First-principles data

According to revTPSS, L12 NiAu₃ has a formation enthalpy of 0.10 eV/atom.